crystal  symmetry  functional  remark  largest atomic magnetic moment [μ_B]  Js [T]  magnitude of the spin polarisation of the Fermi-level density of states [%]  E(lowest non-FM order) − E(FM) [meV per magnetic atom]
La5YGe4  #11  r2SCAN  the magnetic order is undecided  0.15  0.00  0.00  -1